First-principles data

B2Fe5W in I4/mcm, (101)-oriented surface; r2SCAN; surface energy 2.0 J/m2
FeNi2 in Immm, (101) surface; r2SCAN; surface energy 2.2 J/m2